Calculated properties

With optB88-vdW, we obtain for MnPdNi6 (space group P-6m2) a magnetic moment per atom of 0.9 μ_B/atom.
Calculations on cubic Cs2F6LiRh (space group No. 225) with PET-MAD-S 1.6 (machine-learned potential) yield a stiffness matrix element C11 of 39.88 GPa, a stiffness matrix element C12 of 46.83 GPa and a stiffness matrix element C44 of 29.90 GPa.
With HSE06+D3, we obtain for orthorhombic AlGaS2Se (space group No. 36) (-1.6% biaxial strain in the (010) plane) a lattice constant a of 3.604 Å, a b-axis lattice constant of 19.54 Å, a c-axis lattice parameter of 5.825 Å, a mass per unit volume of 3.884 g/cm³, an average nearest-neighbor distance ⟨dNN⟩ of 2.285 Å and a smallest first-neighbour distance of gallium of 2.200 Å.
Calculations on rhombohedral CKNO (space group No. 160) with G0W0+BSE yield a lowest direct exciton binding energy of 2.470 eV, an energy of the lowest optically active exciton of 5.694 eV and an index of refraction at 589 nm (excitons included) of 1.454.
Calculations on hexagonal AsSbY2 (space group No. 194) with PET-MAD-S 1.6 (machine-learned potential) yield a V/N of 28 Å3/atom.
With PBEsol, we obtain for rhombohedral Al3In4P6Sb (space group No. 160) a formation energy per atom of -0.3 eV atom⁻¹.
With LDA, we obtain for rhombohedral arsenious oxide (space group No. 160) (-1% uniaxial strain along [1-100]) (remark: doubtful: it relaxed to a cell whose proportions differ from the given one's by over 8%) an electron band mass of 0.43 mₑ.
Calculations on orthorhombic Ag2GeNiSe4 (space group No. 31) with BLYP yield an electronic DOS in a window of about ±0.4 eV centered on the Fermi energy of 0.649 states/eV per atom.
With LAK, we obtain for rhombohedral LaNiO3 (space group No. 167) (remark: doubtful: it includes the strain energy of another functional's geometry) a formation energy per atom of -2.6 eV atom⁻¹.
With r2SCAN+D3(BJ), we obtain for tetragonal selenium(VI) oxide (space group No. 114) (at 4 GPa) a theoretical band gap Eg of 3.0 eV.
Calculations on Sc4P3Bi (space group Pm-3m) (on the lattice of Y4P3Bi) with r2SCAN yield an average nearest-neighbor distance ⟨dNN⟩ of 2.929 Å and a mean Sc-site bond distance (CN = 6) of 2.929 Å.
Calculations on cubic Co4IrTa (space group No. 216) (+1.5% biaxial strain in the (001) plane, other dimensions held) with LDA (remark: doubtful) yield a MAE per atom (> 0 for easy axis) of 0.038 meV per atom, an E_MCA/V (easy axis positive) of 0.521 MJ/m³, a μ_orb of the most magnetic element of 0.046 μ_B, a strain energy of 9.860 meV per atom and an average in-plane stress (σxx + σyy)/2 (tensile > 0) of 8.915 GPa.
Calculations on rhombohedral C8MoSi6Ti (space group No. 160) (at 15 GPa) with r2SCAN yield an electronic DOS in a window of about ±0.4 eV centered on the Fermi energy of 0.130 states/eV per atom.
With PET-OMat-S (machine-learned potential), we obtain for rhombohedral Ag2AuCdSc4 (space group No. 166) (+1% uniaxial strain along [0001]) a V/N of 21 Å3/atom.
With PBEsol+D3, we obtain for monoclinic Ag2GeS3SeSr (space group No. 4) a theoretical band gap Eg of 0.4 eV.
With MS0, we obtain for tetragonal Ag2AlBaSe4 (space group No. 121) a formation energy per atom of -0.9 eV atom⁻¹.
Calculations on V2PdSi2 (space group P4/mbm) (-2.25% biaxial strain in the (001) plane) with r2SCAN yield an electronic DOS in a window of about ±0.2 eV centered on the Fermi energy of 0.828 states/eV per atom, a strain energy of 12.68 meV per atom and an average in-plane stress (σxx + σyy)/2 (tensile > 0) of -7.020 GPa.
With BEEF-vdW, we obtain for orthorhombic Ni3Te2 (space group No. 63) a formation energy per atom of -0.1 eV atom⁻¹.
With PET-OMat-S (machine-learned potential), we obtain for tetragonal As3PSi4Ti2V2 (space group No. 107) a formation energy per atom of -0.5 eV atom⁻¹.
Calculations on YCrNi4 (space group F-43m) with LDA yield an electronic DOS in a window of about ±0.2 eV centered on the Fermi energy of 1.237 states/eV per atom, a degree of spin polarisation around EF of 5.48 % and a largest local magnetic moment (spin contribution) of 3.337 μ_B.
Calculations on orthorhombic Ag2Ca (space group No. 74) (+2% biaxial strain in the (001) plane, other dimensions held) with r2SCAN yield an average nearest-neighbor distance ⟨dNN⟩ of 2.936 Å, a smallest first-neighbour distance of calcium of 3.270 Å and a distance from Ca to its farthest first-shell neighbor of 4.099 Å.
Calculations on Ag2Te2O7 (space group Imma) (-0.75% biaxial strain in the (001) plane) with PBEsol yield a V/N of 13 Å3/atom.
Calculations on tetragonal CaGePd2Si (space group No. 129) with HSE06 yield a theoretical band gap Eg of 0.0 eV.
Calculations on monoclinic CuO8S2Zn (space group No. 12) (+0.75% biaxial strain in the (001) plane) with HISS yield a theoretical band gap Eg of 4.4 eV.
Calculations on tetragonal CoPd4 (space group No. 87) (spins alternating (001) planes) with PBEsol yield a magnetic moment per atom of 0.0 μ_B/atom.
With rev-vdW-DF2, we obtain for trigonal Pt3S3Se7Ti2 (space group No. 156) (at 1 GPa) a V/N of 20 Å3/atom.
With PBEsol, we obtain for monoclinic Ba2GeS8SnSr2 (space group No. 6) a V/N of 27 Å3/atom.
With PET-OMat-S (machine-learned potential), we obtain for tetragonal Al3Ir2Ta (space group No. 123) (remark: without LO-TO splitting) a highest-frequency Γ mode without LO–TO splitting of 404 1/cm.
With SevenNet-0 (machine-learned potential), we obtain for tetragonal BeMn3Te4 (space group No. 115) (remark: not the ground state) a bulk modulus B of 42 GPa.
Calculations on orthorhombic Ba3C (space group No. 67) with rev-vdW-DF2 yield an electronic DOS in a window of about ±0.2 eV centered on the Fermi energy of 1.262 states/eV per atom.
With PBEsol, we obtain for tetragonal As2CoLuNi (space group No. 129) (on the lattice of LaCoNiAs2) an electronic DOS in a window of about ±0.2 eV centered on the Fermi energy of 0.604 states/eV per atom.
Calculations on CuNCO (space group P21/m) (+1.5% biaxial strain in the (001) plane) with GW (G0W0@HSE06) yield a theoretical band gap Eg of 5.3 eV.